{"compound": "O₉S₂TlV", "space_group": "P2₁2₁2₁, orthorhombic", "system": "Ti_V defect", "method": "r2SCAN with HSE06 band edges", "remark": "further charges may be stable", "transition level above valence band (+1/-1) [eV]": 1.21, "transition level below conduction band (+1/-1) [eV]": 1.51}